First-principles data

1. HfNZr2 in Cmc21, biaxially strained by -4.5% in the (010) plane: DFT-r2SCAN longest distance from N to its first shell of neighbours 2.357 Å, strain normal to the (010) plane 3.458 %
2. C2Cl4N3P in Cmcm, at 1.5 GPa: HSE06+D3 longest distance from N to its first shell of neighbours 1.330 Å, change in volume -11.32 %
3. C10H8I2N2Pt in C2/c, external pressure of 2 GPa: r²SCAN+D3(BJ) longest distance from N to its first shell of neighbours 1.359 Å, change in volume -10.36 %
4. CH3F2NOS in P-1, biaxially strained by -2% in the (100) plane: HSE06+D3 longest distance from N to its first shell of neighbours 1.455 Å, strain normal to the (100) plane 1.466 %
5. C6N12O16 in P21/c, external pressure of 3 GPa: HSE06+D3 longest distance from N to its first shell of neighbours 1.398 Å, change in volume -12.89 %
6. C5H5N3O in P-1, external pressure of 4 GPa: r²SCAN+D3(BJ) longest distance from N to its first shell of neighbours 1.333 Å, change in volume -14.67 %
7. Hf4N3 in C2/m, biaxially strained by -1% in the (001) plane: DFT-r2SCAN longest distance from N to its first shell of neighbours 2.280 Å, strain normal to the (001) plane 0.805 %
8. C14H14Cl2N2O4Pt in C2/c, external pressure of 3 GPa: HSE06+D3 longest distance from N to its first shell of neighbours 1.339 Å, change in volume -13.63 %
9. CH3N3O2Se in P-1: r²SCAN+D3(BJ) longest distance from N to its first shell of neighbours 1.231 Å
10. C4H3Cl2NS in P21/c, external pressure of 1.5 GPa: r²SCAN+D3(BJ) longest distance from N to its first shell of neighbours 1.367 Å, change in volume -9.458 %
11. C5H13Cl3N2Zn in P21, external pressure of 2 GPa: HSE06+D3 longest distance from N to its first shell of neighbours 1.034 Å, change in volume -9.877 %
12. C14H14N4O4 in P-1: r²SCAN+D3(BJ) longest distance from N to its first shell of neighbours 1.415 Å
13. C6H11NO5 in P1, at 4 GPa: HSE06+D3 longest distance from N to its first shell of neighbours 1.051 Å, change in volume -11.60 %
14. As3B2In2N in Amm2, external pressure of 3 GPa: DFT-r2SCAN longest distance from N to its first shell of neighbours 1.491 Å, change in volume -5.588 %
15. Cl5N2P in P1, external pressure of 1.5 GPa: HSE06+D3 longest distance from N to its first shell of neighbours 1.102 Å, change in volume -17.95 %
16. C31H27NO in P1, -1.2% biaxial strain in the (100) plane: rVV10 longest distance from N to its first shell of neighbours 1.478 Å, strain normal to the (100) plane 1.595 %
17. C5H4N2O3S2 in P-1, external pressure of 1 GPa: HSE06+D3 longest distance from N to its first shell of neighbours 1.023 Å, change in volume -5.715 %
18. BiMoN3 in Ama2: DFT-HSE06 longest distance from N to its first shell of neighbours 2.087 Å
19. C22H16N2 in P21/c: HSE06+D3 longest distance from N to its first shell of neighbours 1.339 Å
20. FMnN in Pmn21: DFT-r2SCAN longest distance from N to its first shell of neighbours 1.832 Å
21. ScBN2 in C2/m, +2% uniaxial strain along [100]: DFT-r2SCAN longest distance from N to its first shell of neighbours 1.564 Å, mean transverse strain -0.726 %
22. C6H8N2O3 in C2/c, external pressure of 1.5 GPa: r²SCAN+D3(BJ) longest distance from N to its first shell of neighbours 1.339 Å, change in volume -7.700 %
23. ordered Ta0.5Nb0.5N in Imm2: DFT-r2SCAN longest distance from N to its first shell of neighbours 2.233 Å
24. Hf3Zr2N4 in C2/m, -1.2% biaxial strain in the (001) plane: DFT-r2SCAN longest distance from N to its first shell of neighbours 2.404 Å, strain normal to the (001) plane 0.925 %
25. C2N5Ti7 in C2/m, external pressure of 8 GPa: DFT-r2SCAN longest distance from N to its first shell of neighbours 2.137 Å, change in volume -2.633 %
26. C8H6BrN3O2 in P-1, at 2 GPa: r²SCAN+D3(BJ) longest distance from N to its first shell of neighbours 1.426 Å, change in volume -10.07 %
27. oxalonitrile (C2N2) in Pbca, external pressure of 2 GPa: HSE06+D3 longest distance from N to its first shell of neighbours 1.152 Å, change in volume -16.68 %
28. C2N3Ta2W3 in Amm2, biaxially strained by -4.5% in the (010) plane: DFT-r2SCAN longest distance from N to its first shell of neighbours 2.183 Å, strain normal to the (010) plane 3.018 %
29. CrHf3N6Zr2 in P2/m, -1% uniaxial deformation along [100]: DFT-PBEsol longest distance from N to its first shell of neighbours 2.303 Å, mean transverse strain 0.333 %
30. C3H3BrN2O3 in P21/m, biaxially strained by -0.5% in the (001) plane: HSE06+D3 longest distance from N to its first shell of neighbours 1.378 Å, strain normal to the (001) plane 0.246 %
31. C22H14N2 in P21/c, external pressure of 3 GPa: r²SCAN+D3(BJ) longest distance from N to its first shell of neighbours 1.010 Å, change in volume -11.91 %
32. C2H9N4O4As in Cc: r²SCAN+D3(BJ) longest distance from N to its first shell of neighbours 1.037 Å